Task: estimate the r²SCAN result for KLiBe2As2 (space group P-3m1).
Answer: hole mass (harmonic mean over directions) 0.354 m_e

Q: What does GGA-PBEsol give for ordered In0.25Al0.75As0.5Sb0.5 (space group R3m)?
A: The hole mass (harmonic mean over directions) is 0.140 m_e, the shear modulus (Hill average) is 30.23 GPa, the Young's modulus (Hill average) is 77.17 GPa, the elastic constant C11 is 103.0 GPa and the elastic constant C12 is 36.90 GPa.

Q: What does HISS give for RbCdIrBr5Cl (space group P1) (remark: doubtful)?
A: The hole mass (harmonic mean over directions) is 2.477 m_e.

Q: What does r²SCAN give for SrGaSb (space group P3m1)?
A: The hole mass (harmonic mean over directions) is 0.261 m_e.

Q: What does r²SCAN give for barium metaniobate (space group C2/m) (remark: doubtful)?
A: The hole mass (harmonic mean over directions) is 1.409 m_e.

Task: estimate the GGA-PBEsol result for SrCa5S6 (strontium calcium sulfide) (space group C2/m).
Answer: hole mass (harmonic mean over directions) 0.477 m_e, shear modulus (Hill average) 40.25 GPa, Young's modulus (Hill average) 98.65 GPa, Poisson's ratio (Hill average) 0.226 and longitudinal speed of sound in a polycrystal 6.277 km/s

Task: estimate the LDA result for ordered CdS0.25Se0.25Te0.5 (space group P-42m).
Answer: hole mass (harmonic mean over directions) 0.113 m_e, shear modulus (Hill average) 15.67 GPa, Young's modulus (Hill average) 42.71 GPa, elastic constant C11 65.36 GPa and elastic constant C12 45.88 GPa

Task: estimate the WC result for AgNa2LaI6 (silver sodium lanthanum iodide) (space group R3) (remark: doubtful).
Answer: hole mass (harmonic mean over directions) 2.100 m_e

Task: estimate the vdW-DF-C09 result for ordered HgSn0.5Si0.5P2 (space group I-4).
Answer: hole mass (harmonic mean over directions) 0.157 m_e

Task: estimate the r²SCAN result for BeHgGeS4 (space group I-4) (remark: doubtful).
Answer: hole mass (harmonic mean over directions) 0.447 m_e

Q: What does r²SCAN give for AcCuSO6 (space group P312) (remark: doubtful)?
A: The hole mass (harmonic mean over directions) is 5.841 m_e.

Task: estimate the GGA-PBEsol result for Ba6Se3TeS2 (space group C2/m) (remark: doubtful).
Answer: hole mass (harmonic mean over directions) 0.512 m_e

Q: What does GGA-PBEsol give for CaTl2I4 (calcium thallium iodide) (space group C2/m)?
A: The hole mass (harmonic mean over directions) is 0.491 m_e.

Task: estimate the r2SCAN+D3(BJ)-ATM+SOC result for Cs2MgSiS4 (space group I-42m).
Answer: hole mass (harmonic mean over directions) 1.692 m_e

Q: What does GGA-PBEsol give for Pb2TeCl2 (space group P-3m1)?
A: The hole mass (harmonic mean over directions) is 0.590 m_e, the shear modulus (Hill average) is 12.70 GPa, the Young's modulus (Hill average) is 34.13 GPa, the elastic constant C11 is 58.41 GPa and the elastic constant C12 is 31.55 GPa.

Q: What does GGA-PBEsol give for ScTaN2O (space group Pmc21)?
A: The hole mass (harmonic mean over directions) is 0.660 m_e.